Calculated properties

gaseous Rh(hfac)(cod) (name: (1,5-cyclooctadiene)(hexafluoroacetylacetonato)rhodium) was studied in G0W0@ωB97X-D3(BJ)//ωB97X-D3(BJ) (remark: not checked against measurements), where its ionisation energy of occupied level 31, counted from the highest, degenerate levels grouped equals 18.0 eV, its ionisation energy of occupied level 32, counted from the highest, degenerate levels grouped equals 18.3 eV, its ionisation energy of occupied level 33, counted from the highest, degenerate levels grouped equals 18.5 eV, its ionisation energy of occupied level 34, counted from the highest, degenerate levels grouped equals 19.9 eV, its ionisation energy of occupied level 35, counted from the highest, degenerate levels grouped equals 20.3 eV and its ionisation energy of occupied level 36, counted from the highest, degenerate levels grouped equals 20.8 eV.
Within ωB97X-D3(BJ), the reactant complex of the gas-phase ligand exchange RuF5 + SiH3N(CH3)2 → Ru(N(CH3)2)F4 + SiH3F (quartet) is found to have a Si-F bond distance (bond that forms during the reaction) of 2.66 Å and a Si-F Mayer bond order (bond formed by the reaction) of 0.08.
V_O defect in amorphous In-Ga-Zn oxide, In/Ga/Zn = 3/2/1 (realization no. 8 of the 174-atom cell) was studied in HISS (remark: a learned potential made the glass; not checked against measurements), where its thermodynamic (+2/0) level measured downwards from the conduction band minimum, with the site optimized separately for each charge state equals 0.18 eV.
Within HSE06 on r2SCAN geometries, an In atom (bonded to 5 O; 2.63 Å from the defect) at interstitial H (charge +1; as a hydroxyl; nearest metals In at 2.6 Å, Zn at 2.7 Å, In at 2.8 Å, Zn at 2.9 Å and In at 3.0 Å) in amorphous oxide with a metal composition of In:Ga:Zn = 1:2:1 (remark: such values missed their lab check, which had only other elements; a learned potential made the glass; the sign means little, as η is near 1) is found to have a ¹¹⁵In NQCC (C_Q) of 231 MHz.